[RPBE//rev-vdW-DF2] reaction Sc(N(CH3)2)3* → Sc(N(CH3)2)2* + N(CH3)2* on Al/Sc-terminated Al3Sc(111) precovered with 3.4 CH3CH(CH2)CH3 per nm², simulation cell of 2.03 nm² in the surface plane (remark: the saddle has no imaginary mode on a rigid slab; it binds differently on the clean surface): change in apparent activation energy relative to the clean surface, both measured from the gas phase = 4.68 eV
[binary-encounter-Bethe (BEB) theory on G0W0 levels//ωB97X-D3(BJ)] gaseous Rh(acac)(C2H4)2, name: (acetylacetonato)bis(ethylene)rhodium (remark: not checked against measurements): σ_max (total electron-impact ionization) = 35.7 Å², E(σ_max) for electron-impact ionization = 75 eV
[HSE06 on r2SCAN geometries] a-InGaO (In:Ga = 1:5), Ga atom (bonded to 5 O; 3.98 Å from the defect) at interstitial H (charge -1; as H on metal; nearest metals Ga at 1.5 Å, Ga at 2.7 Å, Ga at 2.9 Å, In at 3.2 Å and Ga at 3.3 Å) (remark: such values missed their lab check; a learned potential made the glass; usually not the lowest form at this charge; includes a lasting rearrangement of the glass): ⁷¹Ga NMR quadrupolar coupling parameter C_Q = -28.0 MHz
[harmonic transition-state theory on r2SCAN+rVV10//rev-vdW-DF2] Si₂Cl₆* → 2SiCl₃* step on Si-terminated CoSi₂(111) + 16.1 Si/nm², simulation cell of 1.12 nm² in the surface plane (remark: the same calculation in rev-vdW-DF2 missed its lab check on clean surfaces' barriers; a lower path, on which other bonds change too, may exist; only an estimate, as no saddle converged; may be too fast, as any rise to the separated fragments isn't counted): log₁₀ of the forward rate constant k_f (s⁻¹) at 200 °C = -3.5, log₁₀ of the forward rate constant k_f (s⁻¹) at 300 °C = -0.6, log₁₀ of the forward rate constant k_f (s⁻¹) at 400 °C = 1.4, log10 of the reactive sticking coefficient at 300 °C = -13.8
[HSE06] ScAl7N8 in Cm, vanadium (V, which isn't a vacancy) on Al's site, an ordered alloy, on the 2a site with 4 N neighbours at a mean 1.91 Å (remark: this method missed its lab check on levels): zero-phonon transition energy for electron capture by the q = +1 defect = 2.89 eV, relaxation energy for electron capture in charge state +1 = 0.86 eV, average vibrational quantum for electron capture by a centre of charge +1 = 94 meV, lower bound to the Huang-Rhys S factor for electron capture at a centre in charge state +1 = 9.2, classical NMP barrier (e⁻ capture, initial charge state +1) = 1.19 eV, photoluminescence peak energy for radiative recombination of a conduction-band electron with the defect in charge state +1 = 2.02 eV
[rev-vdW-DF2] step in which adsorbed Cu(dmap)2 gives adsorbed Cu(CH₃N(CH₃)CH₂CH(CH₂)O)(dmap) and adsorbed H on Al-terminated θ-CuAl₂(001) precovered by 5.5 C₂H₅ per square nanometre, 1.83 nm² cell, dmap: 1-dimethylamino-2-propoxide (remark: this method missed its lab check on clean surfaces' barriers; the surface itself rearranges; the layer rearranges into a higher form than its reference, and a lower one may exist): transition-state energy referenced to the vapor-phase reactant = 0.55 eV, change in apparent activation energy relative to the clean surface, both measured from the gas phase = 3.54 eV
[r2SCAN with HSE06 band edges] rhombohedral barium titanate in No. 160, Mn_{Ti} center (remark: not converged with the cell's size; less sure for a partly filled d or f shell; a charge may not be stable; the host's gap is unsure; this method missed its lab check): E(3+/2+) - E_VBM = 0.60 eV, E_CBM - E(3+/2+) = 3.36 eV
[r2SCAN] zirconium diboride in No. 191, vacancy-mediated migration of Be, substituting for Zr, as a complex with a vacant Zr site (remark: not checked against measurements; may not be converged with the cell's size): vacancy–solute binding energy, positive for attraction = 0.16 eV
[r2SCAN+rVV10] 8-formula-unit perovskite CaTiO₃ supercell with 2 K for Ca and 2 Nb for Ti, one SQS cell, zero stress, Cc symmetry (remark: not checked against measurements): average bond length at the K sites = 2.768 angstrom, minimum K bond distance d_min = 2.550 angstrom, ECN of K = 10.6, max. K displacement from ideal site = 0.07 angstrom, average bond length at the Ca sites = 2.487 angstrom, minimum Ca bond distance d_min = 2.323 angstrom
[LAK on r2SCAN geometries] a-InZnO (In:Zn = 1:1), O atom (bonded to 1 In and 3 Zn; 3.48 Å from the defect) at an O vacancy (charge +2; the missing O was bonded to 2 In and 2 Zn; nearest metals In at 2.4 Å, In at 2.7 Å, Zn at 2.7 Å, Zn at 2.7 Å and Zn at 2.7 Å) (remark: such values missed their lab check; a learned potential made the glass; the sign means little, as η is near 1): ¹⁷O C_Q = 3.22 MHz
[r2SCAN] Hf₀.₇₅Zr₀.₂₅O₂ (Pca2₁) doped with Ge at 3.12% of the cation sublattice, stress-free, single Hf₂₃Zr₈GeO₆₄ special quasirandom structure, collective polarization reversal through the nonpolar tetragonal intermediate (remark: the same calculation in r2SCAN+rVV10 missed its lab check; real films switch at far lower fields): ideal coercive field from the steepest point of the switching energy profile, forward = 12.3 MV/cm, backward intrinsic coercive field (maximum-slope estimate from the switching path) = 11.6 MV/cm
[PBEsol] anatase cell of 16 TiO₂ units with 1 Zn and 2 Sb occupying Ti positions, relaxed to zero stress, lowest-energy configuration sampled, SG C2, axes as in ideal anatase, a ≤ b (remark: the same calculation in PBEsol on the r2SCAN+rVV10 structure missed its lab check): electronic contribution to the permittivity along a = 6.15, ε_∞ along b = 6.15, ε_∞ (E ∥ c) = 5.79
[RPBE//r2SCAN+rVV10] clean (101̄0) face of GaN in which one silicon atom occupies the nearest like surface site sharing no bond with the reaction site, reaction Ga(CH3)3(g) → Ga(CH3)2* + CH3* (dissociative adsorption; Ga(CH3)2 goes to the N atom and CH3 to the Ga atom) at two bonded surface atoms (bare Ga and bare N), 1.32 nm² slab cell (remark: not checked against measurements): E_rxn (product vs. separated reactants) = -1.24 eV
[rev-vdW-DF2] a bilayer of ZrSSe (S-Zr-Se from the bottom) on ZrS2 in AbC AbC stacking, sites lettered from the bottom, anions in capitals, strained to a common lattice (remark: not checked against measurements): VBM relative to the vacuum level above = -5.953 eV, conduction band minimum relative to the top vacuum level = -5.498 eV
[r2SCAN ΔSCF on r2SCAN+rVV10 geometries] clean Ir(111), O atom (in CO; bonded to C) of the adsorbed product of the step Ni(CO)4 → Ni(CO)3* + CO*, at a coverage of 0.98/nm² (remark: its lab check passed, but had no case like this; the product may have lower forms): binding energy of the O 1s photoemission line (zero at the Fermi level, calibrated using one measured line) = 532.09 eV
[rev-vdW-DF2//r2SCAN+rVV10] fivefold site of FeF₃(011̄2), reaction Fe(hfac)3* → Fe vacancy + Fe(hfac)3(g) at a top Fe atom (originally bonded to 5 F), lateral cell area of 1.33 nm² (remark: not checked against measurements; a state may be metastable; another spin state is close in energy; crowded by its periodic images): desorption energy of the etching product = 1.81 eV
[HSE06 on r2SCAN geometries] amorphous In-Ga-Zn oxide (In:Ga:Zn = 3:2:1), O atom (bonded to 3 In and 1 Zn; 3.44 Å from the defect) at interstitial H (charge +1; as a hydroxyl; nearest metals Zn at 2.4 Å, In at 2.6 Å, Zn at 2.8 Å, Ga at 3.2 Å and Ga at 3.4 Å) (remark: such values missed their lab check; a learned potential made the glass): ¹⁷O C_Q = 3.45 MHz
[rev-vdW-DF2 on r2SCAN+rVV10 geometries] densified amorphous SiO2, reaction Si-O + NH3 → Si-NH2 + H-O of one molecule with one Si-O bond, at one 1.62 Å bond picked as typical, with the attacked Si bonded to 4 O, and the leaving O to 2 Si at an angle of 137° to the bond (remark: barely checked against measurements; the glass is a bond-switching model; probably about 0.2 eV too low, to judge by coupled cluster on molecules; the attacked bond doesn't fully break): transition state energy E_TS (referenced to the free gas and pristine glass) = 2.31 eV
[harmonic transition-state theory on r2SCAN+rVV10//rev-vdW-DF2] surface reaction Si₃H₈* → SiH₃SiH₂* + SiH₃* over Si-terminated tetragonal WSi₂(112) pre-covered by 14.5 Si atoms per square nanometre, simulation cell of 1.24 nm² in the surface plane (remark: the same calculation in rev-vdW-DF2 missed its lab check on clean surfaces' barriers; an adsorbed state may be short-lived; the surface itself rearranges; the layer rearranges into a lower form than its reference; the search may have missed a lower arrangement of the layer): common logarithm of the rate constant of the back reaction in s⁻¹ per site, at 300 °C and unit coverages = -10.4
[r2SCAN] GaAl7N8 in Cm, Nb on Al's site, an ordered alloy, on the 4b site with 4 N neighbours at a mean 1.89 Å (remark: the spin is unsure): N_unpaired (q = +2) = 0.0, N_unpaired (q = +1) = 1, N_unpaired (q = 0) = 2, N_unpaired (q = -1) = 3, local magnetic moment on the Nb atom in charge state +1, within its PAW sphere = 0.71 μ_B, local magnetic moment on the Nb atom in charge state 0, within its PAW sphere = 1.35 μ_B
[r2SCAN molecular dynamics] (2×1)-reconstructed silicon (100) surface with one hydrogen atom bonded to each dimer atom, one impact of a neutral 15 eV Ar atom, perpendicular incidence, impact site 0.1 Å from the centre of the largest hollow among the top atoms, path missing Si (1.2 Å below the top) by 1.91 Å and Si (2.5 Å below the top) by 0.15 Å, slab temperature 0 K, depth origin at the host's highest atom, increasing downward (remark: one trajectory, not a mean): distance from the projectile to the nearest atom at 1.3 fs = 3.04 angstrom, distance from the projectile to the nearest atom at 8.9 fs = 2.82 angstrom, distance from the projectile to the nearest atom at 16.6 fs = 2.76 angstrom, distance from the projectile to the nearest atom at 24.3 fs = 2.82 angstrom, distance from the projectile to the nearest atom at 32.3 fs = 2.42 angstrom, distance from the projectile to the nearest atom at 41.5 fs = 2.08 angstrom
[r2SCAN] an α-In2Se3-type monolayer of Al2O3, relaxed from a polar start, fourfold metal below and sixfold above (remark: not checked against measurements; another form is lower than the polar one; the conduction edge is a shallow state that may depend on the vacuum's width): conduction band minimum relative to the top vacuum level = -5.873 eV
[harmonic transition-state theory on rev-vdW-DF2] SiH₂Cl₂(ads) → SiH₂Cl(ads) + Cl(ads) on Si-terminated PtSi(011), axes b < a < c, at an Pt precoverage of 17.7 nm⁻², simulation cell of 1.58 nm² in the surface plane (remark: this method missed its lab check on clean surfaces' barriers; the path may rise further; only an estimate, as no saddle converged; further bonds break past the saddle): log10 of the reactive sticking coefficient at 300 °C = 0.0
[r2SCAN+rVV10//rev-vdW-DF2] SiCl₂* → SiCl* + Cl* on the Mo/Si-terminated (110) surface of tetragonal MoSi₂ (remark: the same calculation in rev-vdW-DF2 missed its lab check): activation energy (E_a) relative to the adsorbed reactant state = 0.17 eV, transition-state energy referenced to the vapor-phase reactant = -2.75 eV
[r2SCAN+rVV10] amorphous TiSi2O6, one CO molecule, at one cell's bottleneck, in a ring of 3 Ti, 4 Si and 7 O atoms, centred 2.13 Å from the nearest atom of the undisturbed glass, closest contact C to O 2.46 Å, at the transition state (remark: a learned potential made the glass): net Bader charge on the molecule = -0.02 e, guest molecule bond length = 1.139 angstrom, maximum atomic displacement of the glass = 0.35 angstrom, glass strain energy = 0.41 eV
[r2SCAN ΔSCF] ordered Hf₀.₅Zr₀.₅O₂ in No. 7, F_{O}–Al_{Zr} center, polar orthorhombic phase, Hf and Zr in alternate (001) planes, charge -2, on the O site with 2 Zr at 2.04 to 2.16 Å and 1 Hf at 2.13 Å, atom: Zr with 6 O at 2.07 to 2.51 Å and 1 F at 2.47 Å, 2.5 Å from the defect (remark: such values missed their lab check, which had only other elements): Zr 3d XPS chemical shift relative to the defect-free host = -2.26 eV, initial-state component of the zirconium 3d XPS chemical shift, referenced to the defect-free host = -1.22 eV, final-state contribution to the Zr 3d core-level shift relative to the perfect crystal = -1.04 eV
[ωB97M-V/SMD//B3LYP-D4] the aqueous cleavage of the Si-O bond of SiF3-OSiH3 (a cluster model of SiO2) by F⁻, no further explicit waters, etchant at 1 mol/L, associative path (remark: this method missed its lab check; the vibrations don't confirm a saddle; with so few waters the separated reactants lie too high, so the etchant seems too reactive): ΔE_elec of TS1 (Si-F formation) vs. separated reactants = -5.7 kJ mol⁻¹
[PBEsol on HSE06 geometries] beta-gallium oxide in No. 12, Ti_{Ga}–Si_{Ga} center, charge +1, spin 1/2, on the Ga site with 4 O at a mean 1.84 Å and the Ga site with 6 O at a mean 2.00 Å, about Cs symmetry, nucleus: Ti with 6 O at 1.96 to 2.14 Å, part of the defect and with the most spin (remark: not checked against measurements): ⁴⁷Ti quadrupolar coupling constant = 26.8 MHz
[LAK on r2SCAN geometries] a-GaZnO (Ga:Zn = 1:1), O atom (bonded to 1 Ga and 3 Zn; 3.23 Å from the defect) at an O vacancy holding one H (charge +1; as H on metal; the missing O was bonded to 1 Ga and 2 Zn; nearest metals Zn at 1.7 Å, Zn at 2.0 Å, Ga at 2.9 Å, Ga at 3.0 Å and Ga at 3.4 Å) (remark: such values missed their lab check; a learned potential made the glass): ¹⁷O C_Q = 1.83 MHz
[B3LYP-D4/C-PCM with 12 explicit outer waters] [Ti(NH₃)(OH)₄(H₂O)] species in an aqueous medium, octahedral, S = 0 (remark: a structure keeps a stray imaginary mode): avg. d(Ti–NH3) = 2.271 angstrom, average Ti–OH bond length = 1.897 angstrom, average titanium–water bond length = 2.210 angstrom, number of hydrogen bonds donated to outer-sphere water molecules = 5, number of H-bonds accepted by the solute from the outer waters = 5
[r2SCAN] a-InGaZnO (In:Ga:Zn = 10:1:1), O atom (bonded to 4 In; 3.07 Å from the defect) at an O vacancy holding one H (charge +1; as H on metal; the missing O was bonded to 3 In and 1 Ga; nearest metals Ga at 1.9 Å, In at 2.3 Å, In at 2.5 Å, In at 2.8 Å and In at 3.5 Å) (remark: such values missed their lab check; a learned potential made the glass): ¹⁷O C_Q = 1.85 MHz, η (EFG) = 0.32
[r2SCAN + one-dimensional multiphonon theory with HSE06 coupling] rutile TiO2 in P42/mnm, Pd on Ti's site, net spin 1 μB at charge -1 and 2 μB at charge -2 (remark: a lower electronic state was found; depends on the cell's size; the host also self-traps holes; from an extrapolated curve; other routes probably dominate; such values missed their lab check badly, and real capture can be far faster): σ_p(T = 300 K) for direct multiphonon capture of a hole at a defect of charge -2 = 1.1e-21 cm²